DFT results

When an O atom (bonded to 2 In, 1 Ga and 1 Zn; 3.25 Å from the defect) at an O vacancy holding one H (charge +1; as H on metal; the missing O was bonded to 1 Ga and 3 Zn; nearest metals Zn at 1.8 Å, Zn at 1.9 Å, Zn at 2.6 Å, Ga at 3.0 Å and In at 3.4 Å) in amorphous InGaZnO4 is calculated with HSE06 on r2SCAN geometries (remark: such values missed their lab check; a learned potential made the glass), the oxygen-17 quadrupolar coupling C_Q is 2.27 MHz.
We ran ωB97M-V//r2SCAN+rVV10 on the reaction O-H* + (O)2Si(OEt)2* → (O)3Si(OEt)* + EtOH (later ligand exchange; following O-H* + Si(OEt)4 → O-Si(OEt)3* + EtOH and then O-H* + O-Si(OEt)3* → (O)2Si(OEt)2* + EtOH; the grafted Si is bonded to two O of the surface) on amorphous SiO2 surface with an OH density of 4.1 nm⁻² (slab model with a 1.45 nm² lateral cell) (remark: not checked against measurements; one patch of a glass that a learned potential made) and found that its energy change of reaction to the separated products at the most favorable site identified is 1.54 eV.